{"formula": "hafnium disilicide", "case": "(0001) film, approximately 11 Å thick, with Nb on the outermost Hf sites", "xc": "hybrid DFT (HSE06)", "DOS near E_F (about ±0.2 eV) [states/eV per atom]": 0.451}
{"formula": "Co4Ti3V", "sg": "#123", "case": "(110) face, 6.2 Å thick film", "xc": "DFT (PBEsol)", "DOS near E_F (about ±0.2 eV) [states/eV per atom]": 0.903, "spin polarization ratio near the Fermi energy [%]": 11.27, "maximum site-projected spin moment [Bohr magnetons]": 0.520}